crystal & space group & case & method & result & experiment \\
\hline
Co-Pt-Ni-Al compound Co2Pt2NiAl & C2/m & - & PET-OMat-S (machine-learned potential) & VRH shear modulus G 75.97 GPa; Hill Young's modulus EH 201.1 GPa; Hill-averaged Poisson ratio 0.324; vL (polycrystal) 4.791 km/s; isotropic aggregate VS 2.447 km/s; Debye temperature from elastic constants 347.6 K & - \\
InAl5As4Sb2 & P3m1 & - & SOGGA & VRH shear modulus G 27.59 GPa; Hill Young's modulus EH 72.06 GPa; C11 99.05 GPa; C12 46.02 GPa; C13 36.05 GPa; C33 123.7 GPa & - \\
rock-salt RbCl & Fm-3m & - & vdW-DF2 & VRH shear modulus G 11.94 GPa; Hill Young's modulus EH 30.56 GPa; C11 54.42 GPa; C12 7.51 GPa; C44 7.32 GPa & shear modulus = 7.64 GPa (rock salt, 300 K, Hill average of single-crystal elastic constants, ultrasonic pulse), Young's modulus = 19 GPa (polycrystal, 298 K), C11 = 36.1 GPa (single crystal, 300 K), C12 = 6.2 GPa (single crystal, 300 K), C44 = 4.8 GPa (rocksalt) \\
ordered Al0.5Ga0.5B2 & Immm & - & MACE-MPA-0 (machine-learned potential) & VRH shear modulus G 46.78 GPa; Hill Young's modulus EH 131.8 GPa; Hill-averaged Poisson ratio 0.409; vL (polycrystal) 8.427 km/s; isotropic aggregate VS 3.304 km/s; Debye temperature from elastic constants 535.3 K & - \\
yttrium copper sulfide YCuS2 & C2/m & - & PET-OMAD-S (machine-learned potential) & VRH shear modulus G 34.41 GPa; Hill Young's modulus EH 88.89 GPa; Hill-averaged Poisson ratio 0.292; vL (polycrystal) 5.072 km/s; isotropic aggregate VS 2.750 km/s; Debye temperature from elastic constants 337.9 K & - \\
Fe3Co4Si & P4/mmm & - & PET-OMat-S (machine-learned potential) & VRH shear modulus G 79.97 GPa; Hill Young's modulus EH 205.2 GPa; C11 295.9 GPa; C12 35.14 GPa; C13 137.3 GPa; C33 210.7 GPa & - \\
strontium lanthanum tin oxide Sr2LaSnO & P4/mmm & - & SevenNet-0 (machine-learned potential) & VRH shear modulus G 21.14 GPa; Hill Young's modulus EH 55.67 GPa; C11 71.28 GPa; C12 30.84 GPa; C13 39.14 GPa; C33 107.2 GPa & - \\
Co-Pt-Ni compound CoPt4Ni3 & I4/mmm & - & SevenNet-0 (machine-learned potential) & VRH shear modulus G 75.55 GPa; Hill Young's modulus EH 204.9 GPa; C11 288.4 GPa; C12 205.1 GPa; C13 208.5 GPa; C33 321.6 GPa & - \\
AuInO2 & R-3m & - & MACE-MPA-0 (machine-learned potential) & VRH shear modulus G 37.25 GPa; Hill Young's modulus EH 100.2 GPa; C11 144.1 GPa; C12 66.54 GPa; C13 84.55 GPa; C33 249.9 GPa & - \\
calcium lanthanum yttrium telluride CaLaY2Te4 & P2/m & - & PET-OMAD-S (machine-learned potential) & VRH shear modulus G 19.98 GPa; Hill Young's modulus EH 53.85 GPa; Hill-averaged Poisson ratio 0.347; vL (polycrystal) 3.752 km/s; isotropic aggregate VS 1.815 km/s; Debye temperature from elastic constants 196.2 K & - \\
cobalt copper phosphide CoCuP & F-43m & on the lattice of CoCuAs & PET-OMat-S (machine-learned potential) & VRH shear modulus G 38.67 GPa; Hill Young's modulus EH 97.38 GPa; C11 110.8 GPa; C12 45.63 GPa; C44 43.37 GPa; Hill-averaged Poisson ratio 0.259 & - \\
Zn2GePbP4 & I-4 & - & SevenNet-0 (machine-learned potential) & VRH shear modulus G 17.35 GPa; Hill Young's modulus EH 47.14 GPa; C11 71.13 GPa; C12 46.68 GPa; C13 47.77 GPa; C33 73.23 GPa & - \\
silver cadmium aluminum selenide AgCd2AlSe4 & Cm & - & PET-OMat-S (machine-learned potential) & VRH shear modulus G 15.15 GPa; Hill Young's modulus EH 40.76 GPa; Hill-averaged Poisson ratio 0.345; vL (polycrystal) 3.559 km/s; isotropic aggregate VS 1.729 km/s; Debye temperature from elastic constants 191.2 K & - \\
lithium iron oxide LiFeO3 & R-3 & - & MACE-MPA-0+D3(BJ) (machine-learned potential) & VRH shear modulus G 25.36 GPa; Hill Young's modulus EH 68.86 GPa; Hill-averaged Poisson ratio 0.358 & - \\
rock salt tin selenide & - & - & rev-vdW-DF2 & VRH shear modulus G 30.46 GPa; Hill Young's modulus EH 76.26 GPa; energy difference ΔE with respect to the Pnma phase -2.37 meV atom⁻¹; Hill-averaged Poisson ratio 0.252; vL (polycrystal) 3.913 km/s; isotropic aggregate VS 2.253 km/s & SnSe (Pnma): shear modulus = 9.7 GPa (ultrasonic pulse echo), Young's modulus = 26.4 GPa (ultrasonic pulse echo), transverse speed of sound = 1250 m/s (ultrasonic pulse echo); SnSe (α, Pnma): Poisson's ratio = 0.22, longitudinal speed of sound = 2717 m/s \\
Mo-Fe compound MoFe8 & I4/mmm & - & PET-OMat-S (machine-learned potential) & VRH shear modulus G 69.30 GPa; Hill Young's modulus EH 156.7 GPa; C11 204.0 GPa; C12 -63.26 GPa; C13 60.17 GPa; C33 129.1 GPa & - \\
Hf-W-Sn compound HfW2Sn & P21/m & - & PET-OMat-S (machine-learned potential) & VRH shear modulus G 60.06 GPa; Hill Young's modulus EH 161.2 GPa; Hill-averaged Poisson ratio 0.342; vL (polycrystal) 4.147 km/s; isotropic aggregate VS 2.031 km/s; Debye temperature from elastic constants 254.7 K & - \\
Ag-Zn compound Ag5Zn3 & P2/m & - & MACE-MPA-0 (machine-learned potential) & VRH shear modulus G 18.69 GPa; Hill Young's modulus EH 51.93 GPa; Hill-averaged Poisson ratio 0.389; vL (polycrystal) 3.356 km/s; isotropic aggregate VS 1.430 km/s; Debye temperature from elastic constants 188.3 K & - \\
KTlMnSnI6 & R3 & - & PET-OMat-S (machine-learned potential) & VRH shear modulus G 5.42 GPa; Hill Young's modulus EH 14.72 GPa; C11 25.03 GPa; C12 14.98 GPa; C13 13.38 GPa; C33 21.76 GPa & - \\
ZrSb2O6F2 & P-3m1 & - & SevenNet-0+D3(BJ) (machine-learned potential) & VRH shear modulus G 24.91 GPa; Hill Young's modulus EH 63.72 GPa; C11 148.8 GPa; C12 73.66 GPa; C13 29.61 GPa; C33 30.10 GPa & - \\
manganese iron germanide MnFeGe2 & P4/mmm & - & PET-OMat-S (machine-learned potential) & VRH shear modulus G 49.66 GPa; Hill Young's modulus EH 136.2 GPa; C11 239.9 GPa; C12 160.5 GPa; C13 131.7 GPa; C33 263.4 GPa & - \\
MnFe4 & C2/m & - & MACE-MPA-0 (machine-learned potential) & VRH shear modulus G 81.79 GPa; Hill Young's modulus EH 203.0 GPa; Hill-averaged Poisson ratio 0.241; vL (polycrystal) 5.467 km/s; isotropic aggregate VS 3.194 km/s; Debye temperature from elastic constants 466.8 K & - \\
Sr2NiCuAs2 & P-6m2 & - & MACE-MPA-0 (machine-learned potential) & VRH shear modulus G 38.36 GPa; Hill Young's modulus EH 94.79 GPa; C11 129.8 GPa; C12 41.64 GPa; C13 28.25 GPa; C33 92.52 GPa & - \\
Ir-In compound Ir7In & Fm-3m & - & DFT-PBEsol & VRH shear modulus G 179.1 GPa; Hill Young's modulus EH 456.4 GPa; C11 516.9 GPa; C12 246.8 GPa; C44 216.3 GPa; Hill-averaged Poisson ratio 0.274 & - \\